Compound & Symmetry & System & Functional & Frequency of the lowest Γ-point optical mode (negative values denote imaginary frequencies) [1/cm] \\
\hline
CoBiSe & Pmn21 & on the lattice of CoBiTe & HSE06 hybrid DFT & 78.73 \\